Calculations on the first transition state in the aqueous cleavage of the Si-Si bond of SiH(OH)-SiH2 in the ring SiH(OH)(SiH2)5 (a cluster model of amorphous silicon) by HF2⁻ (3 further explicit waters, etchant at 1 mol/L, associative path; at this point: Si-F forms and 2 H transfers) with B3LYP-D4/C-PCM yield a Si-Si distance (bond to the leaving group) of 2.351 Å, a magnitude of the imaginary frequency of 201 cm-1, a Si-F distance (forming bond) of 2.496 Å and an angle between the forming bond and the bond to the leaving group of 80 degrees.
Calculations on SiF3-SiH2OH in an aqueous medium (prior to attack on the bond marked by the dash) with B3LYP-D4/C-PCM yield a Si-Si distance (bond to the leaving group) of 2.350 Å.
Calculations on the second transition state in the aqueous oxidation of the Si-Si bond of Si(OH)3-SiH2F (a cluster model of silicon) by HO2⁻ (3 further explicit waters, etchant at 1 mol/L, multistep oxidation; at this point: Si-O forms, Si-Si breaks, O-O breaks and 3 H transfers) with B3LYP-D4/C-PCM yield a Si-Si distance (bond to the leaving group) of 2.441 Å, a magnitude of the imaginary frequency of 258 cm-1, a Si-O distance (forming bond) of 2.600 Å and an angle between the forming bond and the bond to the leaving group of 40 degrees.
Calculations on the first intermediate in the aqueous cleavage of the Si-Si bond of Si(SiH3)(OH)2-SiH3 (a cluster model of silicon) by water (6 further explicit waters, in pure water, associative path; at this point: adduct) with B3LYP-D4/C-PCM yield a Si-Si distance (bond to the leaving group) of 2.450 Å.
With B3LYP-D4/C-PCM, we obtain for the third transition state in the aqueous cleavage of the Si-Si bond of SiH(SiH3)(OH)-SiH3 (a cluster model of silicon) by HF with H3O⁺ (3 further explicit waters, etchant at 1 mol/L, its parts already together, associative path; at this point: Si-Si breaks and 2 H transfers) a Si-Si distance (bond to the leaving group) of 2.829 Å and a magnitude of the imaginary frequency of 182 cm-1.
With B3LYP-D4/C-PCM, we obtain for the first intermediate in the aqueous cleavage of the Si-Si bond of SiH(OSiH3)2-SiH3 (a cluster model of silicon's native oxide) by NH2O⁻ (3 further explicit waters, etchant at 1 mol/L, associative path; at this point: adduct) a Si-Si distance (bond to the leaving group) of 2.357 Å.
With B3LYP-D4/C-PCM, we obtain for INT1 for the aqueous OH⁻ cleavage of Si-Si in Si(SiH3)2(OH)-SiH3 (cluster model of silicon) (2 further explicit waters, etchant at 1 mol/L, associative path; at this point: adduct) a Si-Si distance (bond to the leaving group) of 2.826 Å.
Calculations on TS2 for the aqueous HO2⁻ oxidation of the Si-Si bond in the SiF3-SiH2SiH3 silicon cluster (3 further explicit waters, etchant at 1 mol/L, multistep oxidation; at this point: Si-O forms and 3 H transfers) with B3LYP-D4/C-PCM yield a Si-Si distance (bond to the leaving group) of 2.413 Å, a magnitude of the imaginary frequency of 585 cm-1, a Si-O distance (forming bond) of 1.850 Å and an angle between the forming bond and the bond to the leaving group of 85 degrees.
Calculations on the second intermediate in the aqueous cleavage of the Si-Si bond of Si(SiH3)2F-SiH3 (a cluster model of silicon) by water (helped by NH3) (3 further explicit waters, etchant at 1 mol/L, associative path; at this point: with the bond broken and a new group on the center) with B3LYP-D4/C-PCM yield a Si-Si distance (bond to the leaving group) of 3.974 Å, a Si-O distance (new bond) of 1.647 Å and an angle between the new bond and the bond to the leaving group of 74 degrees.
With B3LYP-D4/C-PCM, we obtain for the third transition state in the aqueous cleavage of the Si-Si bond of Si(OH)F-Si on an edge of a ten-atom cage cut from silicon and capped with H, as on a (100) face (a cluster model of silicon) by acid hydrolysis with H3O⁺ (3 further explicit waters, etchant at 1 mol/L, associative path; at this point: Si-Si breaks) a Si-Si distance (bond to the leaving group) of 3.632 Å and a magnitude of the imaginary frequency of 54 cm-1.
Calculations on the first transition state in the aqueous oxidation of the Si-Si bond of SiF3-SiH2CH3 (a cluster model of carbon-doped silicon) by peracetic acid (3 further explicit waters, etchant at 1 mol/L, multistep oxidation; at this point: Si-O forms and H transfer) with B3LYP-D4/C-PCM yield a Si-Si distance (bond to the leaving group) of 2.342 Å, a magnitude of the imaginary frequency of 352 cm-1, a Si-O distance (forming bond) of 2.084 Å and an angle between the forming bond and the bond to the leaving group of 89 degrees.
Calculations on the third transition state in the aqueous cleavage of the Si-Si bond of SiH-Si at a corner of a ten-atom cage cut from silicon and capped with H, as on a (111) face (a cluster model of silicon) by water (helped by H3PO4) (3 further explicit waters, etchant at 1 mol/L, associative path; at this point: 2 H transfers) with B3LYP-D4/C-PCM yield a Si-Si distance (bond to the leaving group) of 4.128 Å and a magnitude of the imaginary frequency of 632 cm-1.
With B3LYP-D4/C-PCM, we obtain for the solvated second intermediate (INT2) in OH⁻ cleavage of the Si-Si bond of cluster Si(SiH3)(OH)2-SiH3 (Si model) in aqueous solution (no further explicit waters, etchant at 1 mol/L, associative path; at this point: with the bond broken and a new group on the center) a Si-Si distance (bond to the leaving group) of 4.224 Å.
Calculations on the transition state in the aqueous cleavage of the Si-Si bond of SiH3-SiH3 (a cluster model of silicon) by water (no further explicit waters, etchant at 1 mol/L, direct path with no adduct; at this point: Si-O forms, Si-Si breaks and H transfer) with B3LYP-D4/C-PCM yield a Si-Si distance (bond to the leaving group) of 2.988 Å, a magnitude of the imaginary frequency of 309 cm-1, a Si-O distance (forming bond) of 1.804 Å and an angle between the forming bond and the bond to the leaving group of 76 degrees.
Calculations on the second intermediate in the aqueous cleavage of the Si-Si bond of Si(SiH3)3-SiH3 (a cluster model of silicon) by OH⁻ (3 further explicit waters, etchant at 1 mol/L, associative path; at this point: with the bond broken and a new group on the center) with B3LYP-D4/C-PCM yield a Si-Si distance (bond to the leaving group) of 2.937 Å, a Si-O distance (new bond) of 1.752 Å and an angle between the new bond and the bond to the leaving group of 177 degrees.
With B3LYP-D4/C-PCM, we obtain for SiF3-SiH2SiH3 in an aqueous medium (prior to attack on the bond marked by the dash) a Si-Si distance (bond to the leaving group) of 2.327 Å.
With B3LYP-D4/C-PCM, we obtain for the intermediate in the aqueous oxidation of the Si-Si bond of SiH2F-SiH3 (a cluster model of silicon) by H2SO5 (3 further explicit waters, etchant at 1 mol/L, its parts already together, multistep oxidation; at this point: adduct) a Si-Si distance (bond to the leaving group) of 2.363 Å, a Si-O distance (new bond) of 1.964 Å and an angle between the new bond and the bond to the leaving group of 85 degrees.
With B3LYP-D4/C-PCM, we obtain for the third transition state in the aqueous cleavage of the Si-Si bond of SiF3-SiH2PH2 (a cluster model of phosphorus-doped silicon) by HF2⁻ (3 further explicit waters, etchant at 1 mol/L, associative path; at this point: Si-Si breaks) a Si-Si distance (bond to the leaving group) of 3.546 Å and a magnitude of the imaginary frequency of 50 cm-1.
With B3LYP-D4/C-PCM, we obtain for the intermediate in the aqueous oxidation of the Si-Si bond of SiH2F-SiH3 (a cluster model of silicon) by H2O2 with NH3 (3 further explicit waters, etchant at 1 mol/L, its parts already together, multistep oxidation; at this point: adduct) a Si-Si distance (bond to the leaving group) of 2.370 Å, a Si-O distance (new bond) of 1.875 Å and an angle between the new bond and the bond to the leaving group of 86 degrees.
With B3LYP-D4/C-PCM, we obtain for the first transition state in the aqueous cleavage of the Si-Si bond of Si(OH)3-Si(SiH3)(GeH3)2 (a cluster model of SiGe) by HF2⁻ (3 further explicit waters, etchant at 1 mol/L, associative path; at this point: Si-F forms) a Si-Si distance (bond to the leaving group) of 2.332 Å, a magnitude of the imaginary frequency of 154 cm-1, a Si-F distance (forming bond) of 2.315 Å and an angle between the forming bond and the bond to the leaving group of 77 degrees.
With B3LYP-D4/C-PCM, we obtain for the second transition state in the aqueous cleavage of the Si-Si bond of Si(OH)3-Si(OH)3 (a cluster model of silicon) by HF2⁻ (3 further explicit waters, etchant at 1 mol/L, associative path; at this point: Si-Si breaks) a Si-Si distance (bond to the leaving group) of 3.107 Å and a magnitude of the imaginary frequency of 106 cm-1.
With B3LYP-D4/C-PCM, we obtain for the second transition state in the aqueous oxidation of the Si-Si bond of SiHF2-SiH3 (a cluster model of silicon) by peracetic acid with HF (3 further explicit waters, etchant at 1 mol/L, its parts already together, multistep oxidation; at this point: Si-O forms, Si-Si breaks, O-O breaks and H transfer) a Si-Si distance (bond to the leaving group) of 2.427 Å and a magnitude of the imaginary frequency of 441 cm-1.
With B3LYP-D4/C-PCM, we obtain for the second transition state in the aqueous cleavage of the Si-Si bond of SiF3-Si(SiH3)2GeH3 (a cluster model of SiGe) by OH⁻ (3 further explicit waters, etchant at 1 mol/L, associative path; at this point: Si-O forms) a Si-Si distance (bond to the leaving group) of 2.389 Å, a magnitude of the imaginary frequency of 75 cm-1, a Si-O distance (forming bond) of 2.351 Å and an angle between the forming bond and the bond to the leaving group of 81 degrees.
With B3LYP-D4/C-PCM, we obtain for the first transition state in the aqueous oxidation of the Si-Si bond of SiHF-Si on an edge of a ten-atom cage cut from silicon and capped with H, as on a (100) face (a cluster model of silicon) by H2O2 with NH3 (3 further explicit waters, etchant at 1 mol/L, its parts already together, multistep oxidation; at this point: Si-O forms and H transfer) a Si-Si distance (bond to the leaving group) of 2.351 Å, a magnitude of the imaginary frequency of 626 cm-1, a Si-O distance (forming bond) of 2.466 Å and an angle between the forming bond and the bond to the leaving group of 87 degrees.
Calculations on the fifth transition state in the aqueous cleavage of the Si-Si bond of SiH2(NH2)-SiH3 (a cluster model of silicon-rich nitride) by F⁻ (3 further explicit waters, etchant at 1 mol/L, associative path; at this point: H transfer) with B3LYP-D4/C-PCM yield a Si-Si distance (bond to the leaving group) of 4.258 Å and a magnitude of the imaginary frequency of 1136 cm-1.